Computed values

A neutral Pt-site vacancy (11-fold site) in Pt₅AgSi [P4/mmm] (28-atom host supercell) was studied in r2SCAN meta-GGA, where its maximum displacement of a host atom from its unrelaxed position equals 0.102 angstrom.
A (11-20)-oriented film of In₄P₃Sb (slab thickness ca. 11 Å, Miller indices {110} in the underlying cubic lattice, As substitution at the outermost Sb positions) was studied in r2SCAN meta-GGA, where its ionization potential equals 5.1 eV.
Within DFT (PBEsol), VAu₇Cu₈ [I4/mmm] (middle dopant pair) is found to have a density of states within about 0.4 eV of the Fermi energy of 0.479 states/eV per atom, a spin polarization near EF of 20.71 % and a maximum site-projected spin moment of 1.859 μB.
Within r²SCANh, N substituting for O (site 2 of 2) in BaSnO3 [I4/mcm] (1 in 18) is found to have a cell spin magnetic moment of 1 μB and a maximum site-projected spin moment of 0.596 μB.
HfTi₂O₆ [Cm] was studied in HSE06 hybrid DFT, where its calculated largest energy gap near the Fermi level equals 4.033 eV and its calculated electronic gap between occupied and empty levels equals 4.033 eV.
The (100) surface plane of lithium stannate (Li₂SnO₃) [Cmc2₁] (10.1 Å thick film) was studied in r²SCAN+rVV10, where its electron affinity χ equals 3.7 eV.
Within r²SCAN+SOC, a neutral B interstitial in BaCa₄Zn [P4/mmm] (24-atom simulation cell, with respect to the elemental phases) (remark: doubtful: it includes the strain energy of another functional's geometry) is found to have an E_form of 0.9 eV.
The (11-20) surface plane of Sc₄SnBiN₂ [P-6m2] (5.0 Å thick film) was studied in r2SCAN meta-GGA, where its density of states within about 0.2 eV of the Fermi energy equals 0.859 states/eV per atom.
Within HSE06 hybrid DFT, the (010) surface of PbO [P212121] (8.2 Å film) is found to have an electron affinity χ of 1.9 eV.
Within PET-MAD-S 1.6 (machine-learned potential), Rh₂AgSn₄ [R-3m] is found to have a wavenumber of the lowest-lying optical phonon at the Brillouin zone centre (negative if imaginary) of 62.27 cm-1.
Within HSE06 hybrid DFT, neutral antisite P on the As sublattice in In₄P₃As [P3m1] (32-atom simulation cell, with respect to the elemental phases) (remark: doubtful: it includes the strain energy of another functional's geometry) is found to have an E_form of 0.1 eV.
The (100) surface plane of ScPd₄Au₃ [I4/mmm] (10.2 Å thick film) was studied in r2SCAN meta-GGA, where its density of states within about 0.2 eV of the Fermi energy equals 0.267 states/eV per atom.
A Mo dopant on a Ta site in lithium tantalate (LiTaO₃) [Cmcm] (1-in-6 replacement) was studied in DFT (PBEsol), where its unit-cell edge length a equals 6.542 angstrom, its b-axis lattice constant equals 7.594 angstrom, its lattice parameter c equals 5.611 angstrom, its average bond length at the dopant site (5 nearest neighbors) equals 1.922 angstrom and its volume change per atom equals -0.280 %.
The (110) surface plane of TaMo [I4/mmm] (4.8 Å thick film) was studied in HSE06 hybrid DFT, where its work function equals 3.6 eV.
Within HSE06 hybrid DFT, Li₂MnTeO₆ [C2] is found to have a maximum site-projected spin moment of 2.735 μB.
The (010) surface plane of CdZn₄Se₂Te₃ [Cm] (8.5 Å thick film) was studied in r2SCAN meta-GGA, where its ionization potential equals 5.7 eV.